formula & space group & method & calculated band gap [eV] \\
\hline
Nb$_4$Cu$_4$BiLiCs$_{10}$Te$_{20}$ & #5 & hybrid DFT (HSE06) & 0.8 \\
YNHCl & #166 & hybrid DFT (HSE06) & 4.2 \\
GaMnFe$_2$ & #11 & DFT (r2SCAN) & 0.0 \\
ZrCs$_2$Te$_3$O$_{12}$ & #212 & hybrid DFT (HSE06) & 3.1 \\